Compound & Space group & System & Method & Electron effective mass [mₑ] \\
\hline
hexagonal BN & - & - & rev-vdW-DF2 & 0.52 \\
CuAu-ordered Ga0.5Al0.5As & P-4m2 & -1% biaxial strain in the (001) plane & PBEsol+D3 & 0.06 \\
ordered Mg0.5Zn0.5O & C2/m & on the lattice of MgMnO2 & DFT-r2SCAN & 0.28 \\
MgGeO3 & Cm & -0.5% uniaxial strain along [100] & DFT-PBEsol & 0.23 \\